First-principles data

Within PBEsol + non-self-consistent spin-orbit coupling on rescaled r²SCAN geometries, a free-standing 0.56 nm diameter [111] nanowire of Au (Fm-3m) (10 atoms per repeat) (remark: partly reconstructed from the ideal cut) is found to have an electronic density of states at the Fermi energy, N(E_F) of 0.287 states/(eV atom).
Within optB88-vdW//r²SCAN+rVV10, the reaction MoCl5 → MoCl4* + Cl* at a full inhibitor layer of acetic acid (bound by AcOH → C2H3O2* + ½ H2; 7.6 per nm²) on bare Ru(0001) (1.57 nm² cell) (remark: not checked against measurements; the inhibitors move aside, over an unknown barrier) is found to have a transition-state energy relative to the separated reactants of 0.81 eV and an increase in TS energy caused by the inhibitor, relative to the uninhibited surface, each at its best site of 5.76 eV.
the gas-phase dissociation SiMe2Cl2 → SiMeCl2 + CH3 was studied in PBE0-D3(BJ)//ωB97X-D3(BJ) (remark: not checked against measurements), where its BDE(0 K) equals 3.84 eV.
the gas-phase protolysis Ir(MeCp)(cod) + HI → Ir(cod)I + MeCpH (MeCpH: 1-methylcyclopentadiene, cod: 1,5-cyclooctadiene) was studied in transition-state theory with Eckart tunneling on r²SCAN-D4//ωB97X-D3(BJ) (remark: the same calculation in ωB97M-V missed its lab check on rates), where its log10 of the high-pressure-limit rate constant (cm³ molecule⁻¹ s⁻¹) at 100 °C equals -20.9, its log10 of the high-pressure-limit rate constant (cm³ molecule⁻¹ s⁻¹) at 200 °C equals -19.5, its log10 of the high-pressure-limit rate constant (cm³ molecule⁻¹ s⁻¹) at 300 °C equals -18.5 and its log10 of the high-pressure-limit rate constant (cm³ molecule⁻¹ s⁻¹) at 400 °C equals -17.9.
Within transition-state theory on HSE06-D3(BJ)//r²SCAN+rVV10, the reaction O-H* + MoO2Cl2 → O-MoO2Cl* + HCl at a full inhibitor layer of (3-aminopropyl)triethoxysilane (bound by APTES + H* → SiC7H18NO2* + C2H6O; 1.4 per nm²) on amorphous SiO2 surface bearing 4.1 OH groups per nm² (1.45 nm² surface unit cell, gas-phase pressure of 10 Pa) (remark: not checked against measurements; an unconfirmed saddle; one patch of a glass that a learned potential made; the slab has a lower form; with estimated vibrations) is found to have an Arrhenius activation energy of the reaction from the adsorbed state at 400 °C of 1.15 eV, a base-10 logarithm of the unimolecular rate constant from the adsorbed state in s⁻¹ at 400 °C of 4.6, a log10(k_−1/s⁻¹) for the reverse step at 400 °C of 12.0 and a log10 of the reaction probability per impingement at T = 400 °C of -6.2.
Within scalar-relativistic CCSD(T), an isolated neutral Be–Co atom pair (zero of energy at infinitely separated atoms, lowest electronic state obtained) (remark: not checked against measurements) is found to have a pair interaction energy at an interatomic distance of 0.8 Å of 43.31 eV, a pair interaction energy at an interatomic distance of 0.9 Å of 25.80 eV, a pair interaction energy at an interatomic distance of 1 Å of 16.16 eV, a pair interaction energy at an interatomic distance of 1.1 Å of 9.815 eV, a pair interaction energy at an interatomic distance of 1.2 Å of 6.045 eV and a pair interaction energy at an interatomic distance of 1.5 Å of 0.753 eV.
Within DFT-r2SCAN, an O atom (bonded to 1 In and 2 Zn; to 2 In and 2 Zn without the defect; 3.02 Å from the defect) at interstitial H (charge -1; as H on metal; nearest metals Ga at 1.6 Å, Zn at 2.0 Å, Ga at 2.7 Å, Ga at 2.8 Å and Zn at 3.0 Å) in a-InGaZnO4 cooled at a rate of 3 × 10¹² K/s (remark: not checked against measurements; a learned potential made the glass; usually not the lowest form at this charge; without the cell's charged background, about 0.2 eV higher per unit of positive charge; with the core hole its sign may differ) is found to have an initial-state O 1s core-level shift (CLS) from the mean O binding energy in the defect-free film of -0.43 eV and an O 1s BE shift (initial state only, same atom, defective minus pristine) of -0.13 eV.
Within r²SCAN-D4//ωB97X-D3(BJ), OAc⁻ formation from SiF3(OAc) by gas-phase DEA with loss of neutral SiF3 (remark: not checked against measurements) is found to have an E_th (thermochemical, 0 K) of 2.04 eV.
hexagonal tantalum nitride (P-6m2) (isostructural with WC, tensile axis [0001], superposed isotropic pressure held at 4 GPa, remaining stresses relaxed, stress and strain with respect to the hydrostatically compressed crystal) was studied in DFT-r2SCAN (remark: past the first instability in r2SCAN), where its H(ε = 32.5%) − H(ε = 0) in tension equals 1767.9 meV atom⁻¹, its H(ε = 35%) − H(ε = 0) in tension equals 1968.1 meV atom⁻¹ and its H(ε = 37.5%) − H(ε = 0) in tension equals 2163.8 meV atom⁻¹.
thermal ALD of Mo on Mo(110) using MoO2I2 and H2O (doses: 10 Pa for 2 s then 100 Pa for 10 s, with 5 s purges) was studied in a mean-field microkinetic model on RPBE//rev-vdW-DF2 (worse than guessing on published processes) (remark: this model missed its lab check; saturation is unsure, as dense layers rebuild the surface; no growth of Mo, with solid Mo4O11 favoured; that may be false, as this functional puts deposition too far uphill), where its net GPC (Mo, 300 °C) equals 0.00 atoms/nm² and its net GPC (Mo, 400 °C) equals 0.00 atoms/nm².
Within scalar-relativistic PBE0, a single gas-phase pair of neutral Kr atoms (vs. E_cm, classical scattering on the repulsive part of V(r), lowest state found) (remark: the same calculation in r2SCAN missed its lab check on noble gases' repulsion below 80 eV) is found to have a MTCS at 100 eV of 5.15 Å², a MTCS at 300 eV of 2.95 Å², a MTCS at 1000 eV of 1.51 Å² and a MTCS at 3000 eV of 0.789 Å².
The reaction N-H* + MoO2Cl2 → N-MoO2Cl* + HCl on AlN(0001) with θ(NH2) = 0.75 and θ(NH3) = 0.25 per top-layer Al atom (1.00 nm² surface unit cell, gas-phase pressure of 10 Pa) was studied in transition-state theory on ωB97M-V//r²SCAN+rVV10 (remark: r2SCAN+rVV10 missed its lab check on sticking probabilities; a higher saddle may lie on the way; a lower path may exist; includes a surface proton's move; other bonds change too; the polar slab has an unscreened field; the saddle may be that of another motion), where its Arrhenius activation energy of the reaction from the adsorbed state at 250 °C equals 0.65 eV and its base-10 logarithm of the unimolecular rate constant from the adsorbed state in s⁻¹ at 250 °C equals 7.1.
Within RPBE//r²SCAN+rVV10, the etch step *OH + *OH → *O + H2O(g) (H2O forming from OH and a neighbouring OH; once the site has reacted with 2 HBr) on clean TiO2-terminated (001) surface of tetragonal SrTiO3 (1.21 nm² supercell) (remark: not checked against measurements; the initial surface may have a lower form) is found to have an activation energy of 0.80 eV and a reverse barrier from the adsorbed products of 0.19 eV.
the gas-phase silylation reaction BCl3 + SiH2Cl2 → BCl2SiHCl2 + HCl was studied in ωB97M-V//ωB97X-D3(BJ), where its Eckart κ(T) for the highest transition state at T = 100 °C equals 1.8, its Eckart κ(T) for the highest transition state at T = 200 °C equals 1.4, its Eckart κ(T) for the highest transition state at T = 300 °C equals 1.3 and its Eckart κ(T) for the highest transition state at T = 400 °C equals 1.2.
Within r²SCAN+rVV10, a surface Ir atom (bonded to 9 Ir, and to Cl of the adsorbate; 1.2 Å below the adsorbate-free surface's top heavy atom; one of 3 alike) beside reacted WCl6 (split into Cl5W (on Ir and O) and Cl (on Ir)) on Ir(111)-(2×2) with 0.25 ML of O in fcc sites (adsorbed at an areal density of 0.98/nm²) (remark: other products may be lower) is found to have a shortest Ir-Ir bond distance of 2.69 Å, an upper end of the Ir–Ir bond-length range of 2.76 Å and an Ir–Cl(ads) bond length of 2.30 Å.
A Si atom (in C3H9Si; bonded to 3 C, and to O of the surface) of the adsorbed product of the step SiMe3(NMe2) → SiMe3* + NMe2* on clean β-Ga2O3(010) slab (adsorbed at an areal density of 0.73/nm²) was studied in HSE06 ΔSCF on r²SCAN+rVV10 geometries (remark: its lab check passed, but had no case like this; the surface is metastable, as it has a lower form; the product may have lower forms), where its E_B(Si 2p3/2) (adsorbate-free surface E_vac = 0, calibrated to one experimental line) equals 106.96 eV.
Within DFT-r2SCAN, HfO2:Sr (9.38 cat%) in the monoclinic P21/c phase with compensating V_O on 4.69% of sites (zero external stress, random alloy modelled by one Hf29Sr3O61 SQS) (remark: not checked against measurements; the polar phase is strongly distorted) is found to have a total energy relative to the ferroelectric orthorhombic phase (Pca21) of -58.9 meV per formula unit.
Within DFT-r2SCAN, an O atom (bonded to 1 In and 2 Ga; 2.45 Å from the defect) at interstitial H (charge -1; as H on metal; nearest metals Ga at 1.6 Å, Zn at 1.7 Å, Ga at 2.5 Å, Ga at 3.0 Å and In at 3.0 Å) in amorphous In-Ga-Zn-O (In:Ga:Zn = 2:3:1) (remark: not checked against measurements; a learned potential made the glass; usually not the lowest form at this charge; includes a lasting rearrangement of the glass; without the cell's charged background, about 0.2 eV higher per unit of positive charge; with the core hole its sign may differ) is found to have an initial-state O 1s core-level shift (CLS) from the mean O binding energy in the defect-free film of 0.05 eV and an O 1s BE shift (initial state only, same atom, defective minus pristine) of -0.09 eV.
polar orthorhombic HfO2 doped with 6.25% La (cation-site basis) with both compensating (1.56%) and uncompensated (3.12%) vacancies on the O sites (cell and ions relaxed to zero stress, single Hf30La2O61 SQS cell, single-domain state, 1 along the long axis, 3 along P measured from the fluorite phase) was studied in DFT-r2SCAN (remark: not checked against measurements), where its elastic constant C11 equals 340 GPa, its elastic constant C22 equals 366 GPa, its elastic constant C33 equals 363 GPa, its elastic constant C23 equals 122 GPa, its elastic constant C13 equals 103 GPa and its elastic constant C12 equals 131 GPa.
the gas-phase reaction HfBr3 → HfBr2 + Br was studied in ωB97M(2)//PBE0-D3(BJ) (remark: not checked against measurements), where its DH_298 (bond dissociation enthalpy) equals 434.3 kJ mol⁻¹.
the aqueous cleavage of the As-O bond of As(OH)2-OAs(OH)2 (a cluster model of the native oxide of a III-V compound of As) by OH⁻ (3 extra explicit H2O, [etchant] = 1 M, associative pathway) was studied in LC-ωPBE-D3(BJ)/SMD//B3LYP-D4 (remark: this method missed its lab check; the change with temperature is unreliable), where its per-bond log10 TST rate (rate in s⁻¹) for 1 M etchant at T = 80 °C equals 3.8.
Within BEEF-vdW on rescaled rev-vdW-DF2 geometries, a single Ge_Si defect 1.9 Å beneath the Si-terminated TaSi2(10-12) surface (remark: the same calculation in rev-vdW-DF2 missed its lab check on pure metals) is found to have a ΔE_sub (Ge from Ge(s), Si to Si(s)) of 0.64 eV and a segregation energy E_seg with respect to the same type of site at a depth of 4.2 Å (negative if this site is favoured) of 0.06 eV.
The complex formed by an interstitial H atom and a C substitutional on N in c-boron nitride (charge state 0) was studied in DFT-r2SCAN, where its mean Bader charge on 2 B atoms at 1.5 Å from the defect centre equals 2.12 e, its Bader effective charge of an individual B atom at a distance of 1.9 Å from the defect center equals 2.12 e, its Bader effective charge of an individual B atom at a distance of 2.0 Å from the defect center equals 2.13 e, its mean Bader charge on 2 N atoms at 2.2 Å from the defect centre equals -2.18 e, its mean Bader charge on 2 N atoms at 2.3 Å from the defect centre equals -2.19 e and its Bader effective charge of an individual B atom at a distance of 2.5 Å from the defect center equals 2.19 e.
Within r²SCAN+rVV10//rev-vdW-DF2, the reaction 3 Ir(CH2CHCH2)(CO)3(g) + 5/3 Si3H8(g) → Ir3Si5(s) + 3 CH3CHCH2(g) + 9 CO(g) + 31/6 H2(g) (remark: this method missed its lab check, putting depositions too far uphill) is found to have a reaction energy without zero-point or thermal corrections of -2.01 eV, a Gibbs free energy of reaction at 200 °C and 1 bar partial pressure of each gas of -9.90 eV, a Gibbs free energy of reaction at 300 °C and 1 bar partial pressure of each gas of -11.43 eV and a Gibbs free energy of reaction at 400 °C and 1 bar partial pressure of each gas of -12.94 eV.